Compound; Symmetry; Case; Method; Remark; Result
SiH₂I adsorbed on Cl-precovered (8.9 nm⁻²) Si-terminated Mo₃Si(110); -; in-plane cell area 1.35 nm²; RPBE//rev-vdW-DF2; "the same calculation in rev-vdW-DF2 missed its lab check on clean surfaces; the layer rearranges into a higher form than its reference, and a lower one may exist"; formation energy taking SiH₄(g), HI(g) and H₂(g) as reference states 1.07 eV
monoclinic Ga₂O₃; -; Hf dopant on a Ga site neighboring an O self-interstitial (Hf_Ga–Oᵢ), charge 0, spin 1/2, on the Ga site with 6 O at a mean 2.00 Å, about C1 symmetry, nucleus: O with 3 Ga at 1.81 to 1.96 Å, 4.41 Å from the atom with the most spin; DFT-HSE06; this charge is never the stable one; "isotropic ¹⁷O hyperfine constant A_iso -13.6 MHz; ¹⁷O dipolar hyperfine coupling T (A∥ = a_iso + 2T) -4.33 MHz; ¹⁷O CQ 6.50 MHz; EFG asymmetry parameter η 0.19; local spin population from Voronoi analysis 0.024 electrons; PAW-sphere s spin population of the atom 0.002 electrons"
reaction W(CO)6(g) + 9/2 N2H4(g) → W(s) + 6 HCN(g) + 3/2 N2(g) + 6 H2O(g); -; -; RPBE//rev-vdW-DF2; this method missed its lab check, putting depositions too far uphill; "ΔE_elec of reaction 0.66 eV; free energy change of the reaction at 200 °C, 1 bar of each gas -5.79 eV; free energy change of the reaction at 300 °C, 1 bar of each gas -6.96 eV; free energy change of the reaction at 400 °C, 1 bar of each gas -8.13 eV"
one niobium atom incorporated in delta-phase Ni₂Si at the nickel lattice site 4.4 Å below the (100) surface terminated by nickel; -; lattice parameters b < a < c; r²SCAN+rVV10 on rescaled rev-vdW-DF2 geometries; "the same calculation in rev-vdW-DF2 missed its lab check on pure metals; the clean slab may be magnetic"; E_f(Nb_Ni) vs. solid Nb and FM bulk Ni 1.02 eV
O-vacancy center plus extra H in the near-interface region of the HfO₂/Si(001) structure; -; 6.5 Å inside the amorphous HfO₂ layer from interface 1, the top (001) Si face; DFT-HSE06; "one site in one model; a lower structure may be missing; not checked against measurements"; ΔE_pass (molecular H₂ reference, EF at Si midgap, negative if exothermic) -1.11 eV
threefold-coordinated N with a dangling bond (bonded to two Al and one Ga) near SiO₂/Al₀.₂₅Ga₀.₇₅N interfaces on polar Al₀.₂₅Ga₀.₇₅N faces; -; 0.8 Å into the Al0.25Ga0.75N from interface 2, the N face, (000-1), of Al0.25Ga0.75N against SiO2, total charge 0, reaction: N-H → bare N + H on a nearby anion; DFT-HSE06; "one path at one site in one model; not checked against measurements"; barrier for the forward reaction 1.12 eV
amorphous InGaZnO₄ bearing 6.9 OH groups per square nanometer; -; "surface Zn atom (bonded to 4 O; 2.6 Å below the adsorbate-free surface's top heavy atom) beside the adsorbed product of the step O-H* + O-ZrCl3* → (O)2ZrCl2* + HCl (earlier: ZrCl4 binds at O-H and loses Cl as HCl), θ = 0.86 nm⁻²"; r²SCAN on r²SCAN+rVV10 geometries; "one small patch, and a learned potential made the glass; the surface is metastable, as it has a lower form; the product may have lower forms"; "ground-state q_Bader(Zn) 1.31 e; Bader charge of Zn with the core hole (hole charge included) 1.90 e"
ordered Hf₀.₅Zr₀.₅O₂; Pc; Sr dopant on a Hf site (SrHf), total spin moment of 1 μB in the -1 charge state and 0 μB in the -2 charge state; DD-r²SCAN; "one charge is never the lowest (negative U); from an extrapolated curve; such values missed their lab check"; "relaxation energy in charge state -1, from the equilibrium geometry of charge state -2 1.34 eV; Huang–Rhys S of the final charge state -1 after a vertical transition at the geometry of charge state -2 37"
GaSb; -; Ga on the Sb site (GaSb), minimum-energy configuration at every charge state; DFT-HSE06; "the spin is unsure; energies and stresses disagree on it; not checked against measurements"; "d(ET − EV)/dp, 0/-1 level -45 meV/GPa; pressure coefficient of the depth of the (0/-1) charge transition level below the conduction band edge 198 meV/GPa"
single N₂ molecule on free-standing graphene with a 6-atom ring vacancy; -; -; HSE06-D3(BJ) on r²SCAN+rVV10 geometries; "r2SCAN+rVV10 missed its lab check on the few such cases measured; a lower path may be missing; the gas bonds to the opening on its way, and may stay there; the molecule can also react with the sheet; partly strain, at r2SCAN+rVV10's lattice constant"; "transition-state energy ETS for crossing the membrane, relative to the free gas 0.49 eV; ΔE‡ for passage through the sheet from the physisorption well 0.62 eV"
substitutional S at the Ru site 2.1 Å below the Al/Ru-terminated RuAl(110) surface; -; -; r²SCAN+rVV10 on rescaled rev-vdW-DF2 geometries; "the same calculation in rev-vdW-DF2 missed its lab check on pure metals; the slab may have a lower magnetic state"; "reaction energy for substituting S for Ru, consuming H₂S(g) and releasing H₂(g) and Ru(s) 1.10 eV; energy of segregation from the corresponding site 4.2 Å deep to this site (negative if favorable) -0.46 eV"
AlN; -; Y dopant on an Al site neighboring a N self-interstitial (Y_Al–Nᵢ), charge +1, spin 1, about C1 symmetry, nucleus: Y with 6 N at 2.14 to 2.64 Å, part of the defect, 2.31 Å from the atom with the most spin; PBEsol on HSE06 geometries; the isotropic part lacks core polarization; "isotropic hyperfine constant a of yttrium-89 4.49 MHz; Y-89 axial HFCC b (A∥ = a_iso + 2b) -2.34 MHz"
rutile SnO₂; P4₂/mnm; Al dopant on a Sn site neighboring a Nb dopant on a Sn site (AlSn–NbSn), charge +1, spin 1/2, about Cs symmetry, nucleus: Sn with 6 O at 2.05 to 2.10 Å, 4.63 Å from the atom with the most spin, mean of 2 alike; DFT-HSE06; the isotropic part lacks core polarization; "A(¹¹⁹Sn) principal value (smallest in magnitude) 25.6 MHz; principal ¹¹⁹Sn hyperfine coupling constant of intermediate magnitude 30.3 MHz; largest-magnitude principal value of the ¹¹⁹Sn hyperfine tensor 30.4 MHz"
amorphous In-Ga oxide (In:Ga = 1:5); -; "Ga atom (bonded to 5 O; 3.38 Å from the defect) at interstitial H (charge -1; as a hydroxyl; nearest metals Ga at 2.3 Å, Ga at 2.7 Å, Ga at 2.7 Å, Ga at 2.7 Å and In at 2.8 Å)"; DFT-r2SCAN; "not checked against measurements; a learned potential made the glass; metals trap two of the electrons, and in HSE06 such forms are almost never as stable as charge +1; includes a lasting rearrangement of the glass; without the cell's charged background, about 0.2 eV higher per unit of positive charge; with the core hole its sign may differ"; "Ga 1s binding energy shift without final-state effects, relative to the Ga average in the defect-free film -0.19 eV; initial-state gallium 1s core-electron binding energy minus that of the same atom without the defect 0.05 eV"
gas-phase protolysis Pt(MeCp)(CH3)3 + CH3C(O)OH → Pt(CH3C(O)O)(CH3)3 + MeCpH; -; MeCpH: 1-methylcyclopentadiene; PBE0-D3(BJ)//ωB97X-D3(BJ); "the same calculation in ωB97M-V missed its lab check on activation energies; part of the path wasn't followed, so the barrier may be higher"; activation enthalpy at 298 K relative to the separated reactants on the singlet surface 59.2 kJ mol⁻¹
monoclinic HfO₂; P2₁/c; Nb dopant on a Hf site neighboring F in an interstitial position (Nb_Hf–Fᵢ), charge -1, spin 1/2, about C1 symmetry, nucleus: Nb with 7 O at 2.02 to 2.35 Å and 1 F at 2.50 Å, part of the defect and with the most spin; DFT-HSE06; "transition-metal guests' couplings missed their lab check; the orbital term is left out, and may be large"; axial part (A∥ − A_iso)/2 of the niobium-93 hyperfine tensor -93.8 MHz
indium zinc oxide (amorphous, 5 In per 1 Zn); -; "O atom (bonded to 3 In; to 4 In without the defect; 2.87 Å from the defect) at interstitial H (charge -1; as a hydroxyl; nearest metals In at 2.6 Å, In at 2.6 Å, In at 2.7 Å, Zn at 2.9 Å and In at 2.9 Å)"; HSE06 on r²SCAN geometries; "such values missed their lab check; a learned potential made the glass; it may ionize in a larger cell; metals trap two of the electrons, and in HSE06 such forms are almost never as stable as charge +1; includes a lasting rearrangement of the glass"; ¹⁷O quadrupole coupling constant (C_Q) 4.95 MHz
gas-phase dissociative electron attachment e⁻ + VEtCl3 → VEtCl2 + Cl⁻; -; -; CCSD(T)//ωB97X-D3(BJ); "not checked against measurements; some of this molecule's thresholds have a large triples correction"; thermodynamic energy threshold E_thr at 0 K -0.05 eV
one additional O atom incorporated in an amorphous W₆₄B₂₀N₁₆ matrix; -; averaged over cells, most stable site half occupied in equilibrium with ideal triplet O₂ gas; RPBE on rescaled r²SCAN geometries; "not checked against measurements; a most stable site has a host atom moved to another place, and a lower one may have been missed; a learned potential made the glass"; "base-10 logarithm of the gas pressure in bar at 25 °C -60.5; base-10 logarithm of the gas pressure in bar at 100 °C -46.4; base-10 logarithm of the gas pressure in bar at 400 °C -21.5"
5-layer MoSe₂ in AbA BcB CaC BcB AbA stacking; -; stacking sequence read from the bottom up, capital letters denote anions; rev-vdW-DF2 with spin-orbit coupling; not checked against measurements; "V_2 − V_1 (mean electrostatic potential at each layer's atoms, layers numbered from the bottom) -43.7 mV; V_3 − V_2 (mean electrostatic potential at each layer's atoms, layers numbered from the bottom) -52.0 mV; V_4 − V_3 (mean electrostatic potential at each layer's atoms, layers numbered from the bottom) 52.0 mV; V_5 − V_4 (mean electrostatic potential at each layer's atoms, layers numbered from the bottom) 43.7 mV"
TaI₅(ads) on TaSi₂(101̄2) (Si-term., 3.9 N(CH₃)₂/nm² preadsorbed); -; in-plane cell area 1.53 nm²; optB88-vdW//rev-vdW-DF2; "the same calculation in rev-vdW-DF2 missed its lab check on clean surfaces; an adsorbed state may be short-lived; it may split as it lands; it binds differently on the clean surface"; weakening of adsorption relative to the clean surface (positive if weaker) 1.50 eV
ZnF₂ bulk; P42/mnm; etch reaction ZnF2(s) + 2 CH3CN(g) → ZnF2(CH3CN)2(g); rev-vdW-DF2//r²SCAN+rVV10; only r2SCAN+rVV10 has a lab check's verdict; ΔE_overall per atom removed 1.22 eV
a single Fe adatom on Pt(111); -; -; r²SCAN+rVV10; this method missed its lab check on barriers; Ea for hopping along the fast-diffusion direction 0.231 eV
reaction Ir(EtCp)(chd)* → Ir(cyclo[C(CHCH3)CHCHCHCH])(chd)* + H* on Ir(211) precovered with 7.7 NH per nm²; -; 1.82 nm² cell, chd: 1,3-cyclohexadiene; rev-vdW-DF2; this method missed its lab check on clean surfaces' barriers; TS energy vs. gas-phase reactant -0.91 eV